Q: What does DD-PBE0 on HSE06 geometries give for the Hᵢ-V_{Si} complex in diamond cubic elemental silicon (charge -1, spin 1, about C3v symmetry, nucleus: Si with 4 Si at 2.36 to 2.37 Å, 3.98 Å from the atom with the most spin, mean of 6 alike) (remark: the ground state is unsure; the isotropic part lacks core polarization)?
A: The Si-29 contact hyperfine constant is -11.8 MHz and the axial component b of the ²⁹Si hyperfine tensor (A∥ = a + 2b) is -1.97 MHz.

Task: estimate the HSE06 hybrid DFT result for an As_{N} center in β-trisilicon tetranitride in P6₃/m, hexagonal (charge -3, spin 1/2, on the N site with 3 Si at a mean 1.74 Å, about C1 symmetry, nucleus: Si with 3 N at 1.86 to 1.88 Å, 2.67 Å from the atom with the most spin) (remark: this charge is never the stable one; the isotropic part lacks core polarization).
Answer: Si-29 contact hyperfine constant 38.1 MHz and axial component b of the ²⁹Si hyperfine tensor (A∥ = a + 2b) -13.4 MHz

Task: estimate the DD-PBE0 on HSE06 geometries result for interstitial Si in 4H-SiC in P63mc (4H polytype, charge -1, spin 1/2, about C1 symmetry, nucleus: Si with 4 C at 1.83 to 1.90 Å, 2.76 Å from the atom with the most spin) (remark: this charge is never the stable one; the isotropic part lacks core polarization).
Answer: Si-29 contact hyperfine constant -21.3 MHz and axial component b of the ²⁹Si hyperfine tensor (A∥ = a + 2b) -1.47 MHz